First-principles data

Q: What does DFT-PBEsol give for NaMgAsO₄ (I4̄)?
A: The Hill-averaged shear modulus G_H is 17.47 GPa, the VRH Young's modulus is 46.42 GPa, the elastic stiffness coefficient c11 is 76.10 GPa, the elastic stiffness coefficient c12 is 32.96 GPa and the elastic stiffness coefficient c13 is 36.33 GPa.

Task: estimate the PET-OMAD-S (machine-learned potential) result for cotunnite-type CaH2 (Pnma).
Answer: Hill-averaged shear modulus G_H 31.93 GPa, VRH Young's modulus 78.38 GPa, ν_VRH 0.227, longitudinal sound speed in the polycrystalline material 6.650 km s⁻¹, polycrystalline transverse sound velocity 3.950 km s⁻¹ and elastic-constant Debye temperature T_D 578.9 K

Task: estimate the SevenNet-l3i5 (machine-learned potential) result for CdHfN₂ (R3̄m).
Answer: Hill-averaged shear modulus G_H 44.81 GPa, VRH Young's modulus 124.1 GPa, elastic stiffness coefficient c11 336.4 GPa, elastic stiffness coefficient c12 134.7 GPa, elastic stiffness coefficient c13 108.8 GPa and elastic stiffness coefficient c33 257.6 GPa

Q: What does DFT-PBEsol give for Hg₂Zn₃S₂Te₃ (R3m)?
A: The Hill-averaged shear modulus G_H is 19.19 GPa, the VRH Young's modulus is 51.28 GPa, the elastic stiffness coefficient c11 is 79.68 GPa, the elastic stiffness coefficient c12 is 38.14 GPa, the elastic stiffness coefficient c13 is 34.69 GPa and the elastic stiffness coefficient c33 is 96.38 GPa.

Task: estimate the DFT-PBEsol result for Hg₃ZnSe₃Te (R3m).
Answer: Hill-averaged shear modulus G_H 16.29 GPa, VRH Young's modulus 44.16 GPa, elastic stiffness coefficient c11 75.18 GPa, elastic stiffness coefficient c12 37.94 GPa, elastic stiffness coefficient c13 36.54 GPa and elastic stiffness coefficient c33 85.99 GPa

Task: estimate the PET-OMat-S (machine-learned potential) result for Ag4CaP2 (R-3m).
Answer: Hill-averaged shear modulus G_H 20.62 GPa, VRH Young's modulus 56.27 GPa, elastic stiffness coefficient c11 119.9 GPa, elastic stiffness coefficient c12 75.72 GPa, elastic stiffness coefficient c13 40.91 GPa and elastic stiffness coefficient c33 87.67 GPa

Q: What does PET-MAD-S 1.6 (machine-learned potential) give for MgCdGe₂P₄ (I4̄)?
A: The Hill-averaged shear modulus G_H is 33.42 GPa, the VRH Young's modulus is 86.22 GPa, the elastic stiffness coefficient c11 is 104.3 GPa, the elastic stiffness coefficient c12 is 53.24 GPa, the elastic stiffness coefficient c13 is 54.56 GPa and the elastic stiffness coefficient c33 is 84.82 GPa.

Task: estimate the DFT-PBEsol result for Cu₂ZrSe₃ (C2/m).
Answer: Hill-averaged shear modulus G_H 23.76 GPa, VRH Young's modulus 62.17 GPa, ν_VRH 0.308, longitudinal sound speed in the polycrystalline material 3.719 km s⁻¹ and polycrystalline transverse sound velocity 1.958 km s⁻¹

Task: estimate the DFT-PBEsol result for AuAgF6 (R-3).
Answer: Hill-averaged shear modulus G_H 7.57 GPa, VRH Young's modulus 19.36 GPa, elastic stiffness coefficient c11 23.78 GPa, elastic stiffness coefficient c12 3.01 GPa and elastic stiffness coefficient c13 14.61 GPa

Q: What does PET-MAD-S 1.6 (machine-learned potential) give for Hg3SSe2 (Cmc21)?
A: The Hill-averaged shear modulus G_H is 12.85 GPa, the VRH Young's modulus is 35.44 GPa, the ν_VRH is 0.379, the longitudinal sound speed in the polycrystalline material is 2.932 km s⁻¹, the polycrystalline transverse sound velocity is 1.294 km s⁻¹ and the elastic-constant Debye temperature T_D is 142.3 K.

Task: estimate the MACE-MPA-0 (machine-learned potential) result for Ni2In2SnSb (P-4m2).
Answer: Hill-averaged shear modulus G_H 30.59 GPa, VRH Young's modulus 80.21 GPa, elastic stiffness coefficient c11 108.7 GPa, elastic stiffness coefficient c12 63.50 GPa, elastic stiffness coefficient c13 43.55 GPa and elastic stiffness coefficient c33 118.5 GPa

Q: What does PET-MAD-S 1.6 (machine-learned potential) give for MgSc₂Zr (P4/mmm)?
A: The Hill-averaged shear modulus G_H is 25.39 GPa, the VRH Young's modulus is 65.43 GPa, the elastic stiffness coefficient c11 is 98.30 GPa, the elastic stiffness coefficient c12 is 14.01 GPa, the elastic stiffness coefficient c13 is 42.13 GPa and the elastic stiffness coefficient c33 is 70.49 GPa.

Q: What does rVV10 give for ZrP₂O₆F₂ (P3̄m1)?
A: The Hill-averaged shear modulus G_H is 29.30 GPa, the VRH Young's modulus is 69.87 GPa, the elastic stiffness coefficient c11 is 162.5 GPa, the elastic stiffness coefficient c12 is 54.58 GPa and the elastic stiffness coefficient c13 is 18.53 GPa.

Task: estimate the PET-OMAD-S (machine-learned potential) result for Cd₂SeTe (P3m1).
Answer: Hill-averaged shear modulus G_H 13.36 GPa, VRH Young's modulus 36.45 GPa, elastic stiffness coefficient c11 62.36 GPa, elastic stiffness coefficient c12 37.48 GPa, elastic stiffness coefficient c13 31.98 GPa and elastic stiffness coefficient c33 73.46 GPa

Task: estimate the PET-MAD-S 1.6+D3(BJ) (machine-learned potential) result for Ga₅PAs₃Sb (Imm2).
Answer: Hill-averaged shear modulus G_H 40.36 GPa, VRH Young's modulus 100.2 GPa, ν_VRH 0.242, Vickers hardness predicted by an empirical model 6.094 GPa, longitudinal sound speed in the polycrystalline material 4.759 km s⁻¹ and polycrystalline transverse sound velocity 2.777 km s⁻¹

Q: What does PET-OMat-S (machine-learned potential) give for Ni₅SnSb (P4/mmm)?
A: The Hill-averaged shear modulus G_H is 51.06 GPa, the VRH Young's modulus is 137.1 GPa, the elastic stiffness coefficient c11 is 181.0 GPa, the elastic stiffness coefficient c12 is 115.1 GPa, the elastic stiffness coefficient c13 is 130.5 GPa and the elastic stiffness coefficient c33 is 200.4 GPa.

Task: estimate the DFT-PBEsol result for Al₂BP₃ (I4̄m2).
Answer: Hill-averaged shear modulus G_H 58.34 GPa, VRH Young's modulus 147.4 GPa, elastic stiffness coefficient c11 188.3 GPa, elastic stiffness coefficient c12 37.15 GPa and elastic stiffness coefficient c13 72.96 GPa

Q: What does PET-OMat-S (machine-learned potential) give for In₂Ga₃BSb₆ (Pmm2)?
A: The Hill-averaged shear modulus G_H is 24.58 GPa, the VRH Young's modulus is 62.67 GPa, the ν_VRH is 0.275, the Vickers hardness predicted by an empirical model is 3.712 GPa, the longitudinal sound speed in the polycrystalline material is 3.803 km s⁻¹ and the polycrystalline transverse sound velocity is 2.119 km s⁻¹.

Q: What does SevenNet-l3i5 (machine-learned potential) give for FeRhNi (I4mm) (remark: doubtful: it relaxed to a cell whose proportions differ from the given one's by over 8%)?
A: The Hill-averaged shear modulus G_H is 66.84 GPa, the VRH Young's modulus is 186.6 GPa, the elastic stiffness coefficient c11 is 373.7 GPa, the elastic stiffness coefficient c12 is 204.6 GPa, the elastic stiffness coefficient c13 is 310.6 GPa and the elastic stiffness coefficient c33 is 432.8 GPa.

Q: What does MACE-MPA-0 (machine-learned potential) give for Nb₂Ir₃Pt₃ (Fmmm)?
A: The Hill-averaged shear modulus G_H is 149.6 GPa, the VRH Young's modulus is 388.6 GPa, the highest Γ-point phonon frequency of the simulation cell is 192.7 cm⁻¹, the mixing energy relative to NbIr₃ and NbPt₃ in the Pm3̄m structure is -14.43 meV atom⁻¹, the ν_VRH is 0.298 and the longitudinal sound speed in the polycrystalline material is 5.367 km s⁻¹.

Task: estimate the GFN1-xTB (tight binding) result for WPt8 (I4/mmm).
Answer: Hill-averaged shear modulus G_H 25.87 GPa, VRH Young's modulus 74.18 GPa, elastic stiffness coefficient c11 209.1 GPa, elastic stiffness coefficient c12 172.1 GPa, elastic stiffness coefficient c13 176.7 GPa and elastic stiffness coefficient c33 215.3 GPa

Task: estimate the SevenNet-l3i5 (machine-learned potential) result for Nb2Mo2CN3 (Pm).
Answer: Hill-averaged shear modulus G_H 122.0 GPa, VRH Young's modulus 324.1 GPa, ν_VRH 0.328, longitudinal sound speed in the polycrystalline material 7.608 km s⁻¹, polycrystalline transverse sound velocity 3.851 km s⁻¹ and elastic-constant Debye temperature T_D 579.8 K

Q: What does DFT-PBEsol give for Na₄AuI₂Cl (P2/m)?
A: The Hill-averaged shear modulus G_H is 10.01 GPa, the VRH Young's modulus is 25.57 GPa, the highest Γ-point phonon frequency of the simulation cell is 194.4 cm⁻¹, the ν_VRH is 0.278, the longitudinal sound speed in the polycrystalline material is 2.773 km s⁻¹ and the polycrystalline transverse sound velocity is 1.538 km s⁻¹.

Task: estimate the DFT-PBEsol result for Ba₃SiSe₄O (R3m).
Answer: Hill-averaged shear modulus G_H 14.05 GPa, VRH Young's modulus 37.46 GPa, elastic stiffness coefficient c11 74.22 GPa, elastic stiffness coefficient c12 46.41 GPa, elastic stiffness coefficient c13 23.24 GPa and elastic stiffness coefficient c33 37.79 GPa

Task: estimate the MACE-MPA-0 (machine-learned potential) result for Ni4CuAl3 (P4/mmm).
Answer: Hill-averaged shear modulus G_H 59.67 GPa, VRH Young's modulus 159.8 GPa, elastic stiffness coefficient c11 187.9 GPa, elastic stiffness coefficient c12 157.7 GPa, elastic stiffness coefficient c13 145.7 GPa and elastic stiffness coefficient c33 210.0 GPa

Task: estimate the DFT-PBEsol result for LuGaSe₂ (R3̄m).
Answer: Hill-averaged shear modulus G_H 30.48 GPa, VRH Young's modulus 74.43 GPa, elastic stiffness coefficient c11 84.29 GPa, elastic stiffness coefficient c12 19.72 GPa, elastic stiffness coefficient c13 28.49 GPa and elastic stiffness coefficient c33 78.32 GPa

Q: What does MACE-MPA-0 (machine-learned potential) give for SrGa₅ (P6/mmm)?
A: The Hill-averaged shear modulus G_H is 10.24 GPa, the VRH Young's modulus is 28.23 GPa, the elastic stiffness coefficient c11 is 73.32 GPa, the elastic stiffness coefficient c12 is 50.02 GPa, the elastic stiffness coefficient c13 is 15.31 GPa and the elastic stiffness coefficient c33 is 55.42 GPa.

Q: What does PET-OMAD-S (machine-learned potential) give for Ir₂AuZn₃ (Cmmm)?
A: The Hill-averaged shear modulus G_H is 69.27 GPa, the VRH Young's modulus is 185.6 GPa, the ν_VRH is 0.340, the longitudinal sound speed in the polycrystalline material is 4.291 km s⁻¹, the polycrystalline transverse sound velocity is 2.112 km s⁻¹ and the elastic-constant Debye temperature T_D is 294.0 K.

Task: estimate the DFT-PBEsol result for In₃PSb₂ (P3m1).
Answer: Hill-averaged shear modulus G_H 22.64 GPa, VRH Young's modulus 58.68 GPa, elastic stiffness coefficient c11 79.84 GPa, elastic stiffness coefficient c12 34.08 GPa, elastic stiffness coefficient c13 26.85 GPa and elastic stiffness coefficient c33 96.47 GPa

Q: What does PET-MAD-S 1.6 (machine-learned potential) give for SnGe2Si2 (Cm)?
A: The Hill-averaged shear modulus G_H is 39.85 GPa, the VRH Young's modulus is 99.72 GPa, the ν_VRH is 0.251, the Vickers hardness predicted by an empirical model is 6.017 GPa, the longitudinal sound speed in the polycrystalline material is 5.188 km s⁻¹ and the polycrystalline transverse sound velocity is 2.991 km s⁻¹.

Q: What does PET-OMat-S (machine-learned potential) give for SrAu₂P (I4̄m2)?
A: The Hill-averaged shear modulus G_H is 24.73 GPa, the VRH Young's modulus is 66.19 GPa, the elastic stiffness coefficient c11 is 136.2 GPa, the elastic stiffness coefficient c12 is 32.79 GPa, the elastic stiffness coefficient c13 is 41.48 GPa and the elastic stiffness coefficient c33 is 111.4 GPa.

Task: estimate the MACE-MPA-0 (machine-learned potential) result for CaCdAg₄ (F4̄3m).
Answer: Hill-averaged shear modulus G_H 21.55 GPa, VRH Young's modulus 57.54 GPa, elastic stiffness coefficient c11 77.52 GPa, elastic stiffness coefficient c12 48.25 GPa, elastic stiffness coefficient c44 27.94 GPa and ν_VRH 0.335